DFT results

aluminum substituted for scandium at the symmetrical Σ11 (113)[1-10] tilt boundary in Al3Sc with the L1_2 structure (energetically preferred site, antisite coverage of one per 1.11 nm²) was studied in r²SCAN, where its nearest-neighbour Al-Al distance of the antisite atom equals 2.74 Å, its Al antisite to nearest Sc separation equals 2.81 Å, its AIM charge of the Al antisite equals -0.06 e and its site volume of the Al antisite atom by Voronoi analysis equals 17.3 Å³.
the aqueous species MoO2F4²⁻ (octahedral, S = 0) was studied in ωB97M-V/SMD//B3LYP-D4 with no outer waters, where its lowest Mo–F Wiberg bond index equals 0.37, its maximum Mo–F Wiberg bond index equals 0.53 and its molybdenum–oxo Wiberg bond order (WBO) equals 1.68.
the Mo2N(001) slab (β phase, Mo/N termination) with CCHCHCHCC adsorbed was studied in optB88-vdW//rev-vdW-DF2 (remark: the same calculation in rev-vdW-DF2 missed its lab check), where its formation energy relative to CH4(g) and H2(g) equals 5.79 eV.
Within r2SCAN+rVV10, a C atom (in C3H9HfO3; bonded to 3 H and O; one of 3 alike) of the adsorbed product of the step O-H* + Hf(OMe)4 → O-Hf(OMe)3* + MeOH on α-cristobalite SiO2(101) with 4.9 single silanols per nm² (coverage 0.61 per nm²) (remark: the product may have lower forms) is found to have a r(C-H) of 1.09 Å, a r(C-O) of 1.42 Å and a z coordinate relative to the highest non-hydrogen atom of the slab without adsorbate of 2.5 Å.
Al2NNb3 (P4_132, no. 213) (structure optimized with r2SCAN) was studied in LAK + Boltzmann transport with a constant mean free path (remark: not checked against measurements), where its orbital contribution to the transverse MR ratio (3-axis avg., B·λ = 100 T·nm) equals 6.6 %, its orbital contribution to the transverse MR ratio (3-axis avg., B·λ = 1000 T·nm) equals 150 %, its three-axis-averaged longitudinal orbital magnetoresistance at Bλ = 100 T·nm equals 3.3 % and its three-axis-averaged longitudinal orbital magnetoresistance at Bλ = 1000 T·nm equals 38 %.
Within r2SCAN ΔSCF on r2SCAN+rVV10 geometries, a surface Ru atom (bonded to 6 Al and 4 Ru, and to C and Al of the adsorbate; 0.2 Å above the adsorbate-free surface's top heavy atom) beside intact adsorbed AlMe2Cl on clean RuAl(110) (areal coverage of 1.00 per square nanometer) (remark: its lab check passed, but had no case like this; at best metastable, as a reacted form is lower) is found to have a Ru 3d5/2 binding energy shift relative to the substrate peak of 0.26 eV, an initial-state Ru 3d5/2 chemical shift referenced to the substrate signal of 0.28 eV and a Ru 3d5/2 final-state shift vs. the substrate line of -0.02 eV.
An O atom (bonded to 2 In and 1 Ga at 1.84 to 2.15 Å) in amorphous InGaZnO4 of low density (5.53 g/cm³) (defect-free, quenched sample 2) was studied in LAK on r2SCAN geometries (remark: such values missed their lab check; a learned potential made the glass), where its ¹⁷O C_Q equals 4.87 MHz.
interstitial H in amorphous In-Ga-Zn oxide (In:Ga:Zn = 1:4:1) was studied in HSE06 (relaxed in HSE06) (remark: a learned potential made the glass; probably too shallow; leaves out levels buried in the valence band), where its standard deviation over sites of the occupied Kohn-Sham level of H, charge -1 equals 0.25 eV.
A Mo atom (bonded to 5 Cl) of intact adsorbed MoCl5 on Mo(110)-(2×1) with 0.5 ML of O in threefold hollow sites (areal coverage of 0.89 per square nanometer) was studied in PBEsol ΔSCF on r2SCAN+rVV10 geometries (remark: not checked against measurements; partly dissociated, with a bond stretched by over 18%; at best metastable, as a reacted form is lower; about the mean of a spin-split line; less sure for a transition metal in a compound), where its Mo 3d5/2 chemical shift ΔEB referenced to Mo with 6 C neighbours in hexacarbonylmolybdenum vapour after adding the work function of the surface without the adsorbate equals -0.68 eV.
Within dielectric-dependent range-separated hybrid r2SCAN, the Sb-adatom defect on free-standing monolayer PdSe2 in the pentagonal phase (remark: such values missed their lab check) is found to have a (+/0) charge transition level above the VBM of 0.84 eV, a (+/0) charge transition level below the CBM of 1.96 eV, a position of the +1/0 defect transition level relative to E_vac of -5.46 eV, a (0/−) charge transition level above the VBM of 2.00 eV, a (0/−) charge transition level below the CBM of 0.80 eV and a position of the 0/-1 defect transition level relative to E_vac of -4.29 eV.
Within DD-PBE0 on HSE06 geometries, Al on Si's site next to Au on Si's site in diamond cubic Si (Fd-3m) (charge +1, spin 1/2, about Cs symmetry, nucleus: Si with 3 Si at 2.34 to 2.36 Å and 1 Al at 2.42 Å, 6.13 Å from the atom with the most spin) (remark: the isotropic part lacks core polarization) is found to have an A_iso(²⁹Si) of -14.4 MHz and an axial component b of the ²⁹Si hyperfine tensor (A∥ = a + 2b) of -5.69 MHz.
Si_Al in B3 AlAs (N_defect = 1e20 cm^-3, charge state +1, free-carrier scattering omitted) was studied in PBEsol (partly with r2SCAN force constants) + T-matrix and Boltzmann transport (remark: the same calculation in r2SCAN missed its lab check on dopants that give free carriers; the defect's scattering is probably a little low), where its phonon thermal conductivity at 300 K with mean free paths limited to 20 nm by boundary scattering equals 7.26 W/(m K), its phonon thermal conductivity at 300 K with mean free paths limited to 100 nm by boundary scattering equals 17.5 W/(m K) and its phonon thermal conductivity at 300 K with mean free paths limited to 1000 nm by boundary scattering equals 37.5 W/(m K).
Within r2SCAN+rVV10//rev-vdW-DF2, MeCpH adsorbed on Sc/Si-terminated ScSi(010) (axes c < a < b) (MeCpH: 1-methylcyclopentadiene) (remark: the same calculation in rev-vdW-DF2 missed its lab check on binding energies) is found to have a Gibbs free energy change on adsorption (harmonic) at 200 °C and 10 Pa of -0.23 eV, a Gibbs free energy change on adsorption (harmonic) at 300 °C and 10 Pa of 0.05 eV and a Gibbs free energy change on adsorption (harmonic) at 400 °C and 10 Pa of 0.33 eV.
Within HSE, S_O in rutile O2Sn (P4_2/mnm, no. 136) (remark: the host's gap may be too narrow) is found to have a (4+/0) charge transition level above the VBM of 1.33 eV and a (4+/0) charge transition level below the CBM of 1.53 eV.
Within r²SCAN, H migration by the interstitial mechanism in θ-Al2O3 (C2/m) (path: the lowest for long-range travel along one line, charge +1) (remark: not checked against measurements) is found to have a minimum eigenvalue of ΔPij = Pij(saddle) − ⟨Pij(ground state)⟩, averaged over orientations, P being the elastic dipole tensor (positive for expansion) of -6.6 eV, an intermediate principal component of the activation elastic dipole, saddle point minus orientation-averaged ground state (positive if it expands the crystal) of -0.6 eV and a highest principal value of the activation elastic dipole tensor (saddle point minus orientation-averaged ground state, positive for expansion) of 0.8 eV.
the Si-Si bond oxidation step with HO2⁻(aq) for Si(OH)2-Si on a (100)-like edge of a ten-atom cage cluster cut from bulk Si and terminated with H (with 3 extra water molecules treated explicitly, 1 mol L⁻¹ etchant, oxidation via a multistep mechanism) was studied in B3LYP-D4/C-PCM (remark: this method missed its lab check), where its Gibbs energy change at 25 °C on going from the structure at the foot of the ωB97M-V barrier to the one at its top equals 48.9 kJ mol⁻¹.